compound; space group; system; theory; result
orthorhombic silicon(IV) sulfide; -; Rh-for-Si substitution (Rh_Si), 6.25% Rh-doped; HSE; "calculated HOMO-LUMO energy gap ΔEHL 1.393 eV; net spin magnetic moment per cell 1 Bohr magnetons; maximum local spin moment 0.487 Bohr magnetons"
BeTi; Pm-3m; Zr substituting for Ti, 1 in 32; SOGGA11; calculated HOMO-LUMO energy gap ΔEHL 0.000 eV